Computed values

crystal; space group; system; method; remark; result
cadmium(II) selenide (CdSe); Fm3̄m; (001) surface, 17.2 Å slab; PW91; doubtful; mean density of states in a window of roughly ±0.2 eV centred on E_F 0.199 states/eV per atom
tungsten digermanide (WGe₂); I4/mmm; (110) surface, 9.4 Å slab; PBEsol; -; mean density of states in a window of roughly ±0.2 eV centred on E_F 0.638 states/eV per atom
elemental lead (Pb); -; (0001) slab, about 12 Å thick, with lithium in place of the outermost lead; revPBE; doubtful; mean density of states in a window of roughly ±0.2 eV centred on E_F 0.692 states/eV per atom
hcp Ag; P63/mmc; -; LDA; -; "mean density of states in a window of roughly ±0.2 eV centred on E_F 0.288 states/eV per atom; average band velocity magnitude at E_F 13.03 10⁵ m/s"
CsCl-type TmZn; -; -; WC; -; "mean density of states in a window of roughly ±0.2 eV centred on E_F 3.562 states/eV per atom; average band velocity magnitude at E_F 0.879 10⁵ m/s; spin polarisation in the vicinity of the Fermi level -84.94 %; largest atomic spin magnetic moment 1.325 μB"
Mg2PtSi; P63/mmc; -; LDA; -; mean density of states in a window of roughly ±0.2 eV centred on E_F 0.231 states/eV per atom
Au2Cu5; C2/m; (100) surface, 13.1 Å film; PBE; -; mean density of states in a window of roughly ±0.2 eV centred on E_F 0.280 states/eV per atom
Co1 Cu1 Si2; Pmn2₁; -; PBE; -; mean density of states in a window of roughly ±0.2 eV centred on E_F 0.395 states/eV per atom
MnP-type chromium(III) phosphide (100); -; 7.9 Å slab; PBEsol; doubtful; mean density of states in a window of roughly ±0.2 eV centred on E_F 0.976 states/eV per atom
SrPd2As2; I4/mmm; (100) surface, 4.4 Å film; LDA; -; mean density of states in a window of roughly ±0.2 eV centred on E_F 0.431 states/eV per atom
As2 Ca1 Co2; -; (101) slab, about 7 Å thick, orientation given in the ordered crystal's axes, with antimony in place of the outermost arsenic; SCAN; -; mean density of states in a window of roughly ±0.2 eV centred on E_F 0.681 states/eV per atom
ZrSi2; Fddd; (110) surface, 8.8 Å film; r2SCAN; -; mean density of states in a window of roughly ±0.2 eV centred on E_F 0.522 states/eV per atom
Fe1 Ni1; -; (001) slab, ~9 Å thick ({10-10} of the parent hexagonal lattice), outermost Fe replaced by Ru; PBEsol; -; "mean density of states in a window of roughly ±0.2 eV centred on E_F 1.288 states/eV per atom; spin polarisation in the vicinity of the Fermi level -27.58 %; largest atomic spin magnetic moment 2.631 μB"
Al1 C1 Nb1 Ti1 (112̄0); P3̄m1; 4.6 Å slab; PBEsol; -; mean density of states in a window of roughly ±0.2 eV centred on E_F 0.748 states/eV per atom
Nb1 Si4 Ti1; F222; -; r²SCAN+rVV10; -; mean density of states in a window of roughly ±0.2 eV centred on E_F 0.247 states/eV per atom
Ni; Fm-3m; (111) surface, 4.0 Å film; PBE; -; "mean density of states in a window of roughly ±0.2 eV centred on E_F 1.773 states/eV per atom; spin polarisation in the vicinity of the Fermi level -80.89 %; largest atomic spin magnetic moment 0.716 μB"
Ge1 Ru2 Si1 (110); P4/mmm; 6.3 Å slab; WC; -; mean density of states in a window of roughly ±0.2 eV centred on E_F 0.593 states/eV per atom
O4 Ti1 V1 (100); I4̄m2; 5.7 Å slab; PBE; -; "mean density of states in a window of roughly ±0.2 eV centred on E_F 0.255 states/eV per atom; spin polarisation in the vicinity of the Fermi level 75.06 %; largest atomic spin magnetic moment 0.849 μB"
Bi3 Se4; R3̄m; two-dimensional crystal, thickness 1 layer; PBE+D3(BJ); -; mean density of states in a window of roughly ±0.2 eV centred on E_F 0.331 states/eV per atom
Mg3Au; P63/mmc; (0001) surface, 8.5 Å film; PBE; doubtful; mean density of states in a window of roughly ±0.2 eV centred on E_F 0.394 states/eV per atom
S4 Ta1 W1; Cm; two-dimensional crystal, thickness 1 layer; PBE+D3(BJ); -; mean density of states in a window of roughly ±0.2 eV centred on E_F 0.409 states/eV per atom
Cr1 N4 Ti3 (010); C2/m; 4.4 Å slab; optB88-vdW; -; "mean density of states in a window of roughly ±0.2 eV centred on E_F 0.568 states/eV per atom; spin polarisation in the vicinity of the Fermi level 9.64 %; largest atomic spin magnetic moment 1.624 μB"
PdNi3; -; (110) film, about 8 Å thick ({111} on the underlying cubic axes); PBEsol; -; "mean density of states in a window of roughly ±0.2 eV centred on E_F 1.713 states/eV per atom; spin polarisation in the vicinity of the Fermi level -81.01 %; largest atomic spin magnetic moment 0.793 μB"
Co1 Cu1; P6̄m2; -; PBE; -; "mean density of states in a window of roughly ±0.2 eV centred on E_F 0.998 states/eV per atom; average band velocity magnitude at E_F 3.199 10⁵ m/s; spin polarisation in the vicinity of the Fermi level -66.74 %; largest atomic spin magnetic moment 1.630 μB"
In; -; (001) film, about 14 Å thick, with Au for the outermost In; PBEsol; -; mean density of states in a window of roughly ±0.2 eV centred on E_F 0.353 states/eV per atom
Fe1 Ru1 (110); P4/mmm; 3.6 Å slab; RPBE; doubtful; mean density of states in a window of roughly ±0.2 eV centred on E_F 2.204 states/eV per atom
orthorhombic iridium monosilicide (001); -; 9.4 Å slab; PBEsol; -; mean density of states in a window of roughly ±0.2 eV centred on E_F 0.534 states/eV per atom
fcc elemental ruthenium (111); -; 8.7 Å slab; WC; -; mean density of states in a window of roughly ±0.2 eV centred on E_F 1.614 states/eV per atom
CoRhAl; P3m1; (11-20) surface, 4.0 Å film; AM05; -; "mean density of states in a window of roughly ±0.2 eV centred on E_F 1.210 states/eV per atom; spin polarisation in the vicinity of the Fermi level -51.35 %; largest atomic spin magnetic moment 1.643 μB"
copper disulphide (CuS₂); Pa3̄; (001) surface, 11.4 Å slab; LDA; -; mean density of states in a window of roughly ±0.2 eV centred on E_F 0.468 states/eV per atom
Ge2 Si2 Ti1 Zr1 (100); C2; 4.4 Å slab; r2SCAN; -; mean density of states in a window of roughly ±0.2 eV centred on E_F 0.527 states/eV per atom
molybdenum digermanide (MoGe₂); Pnma; (001) surface, 8.5 Å slab; PBEsol; -; mean density of states in a window of roughly ±0.2 eV centred on E_F 0.488 states/eV per atom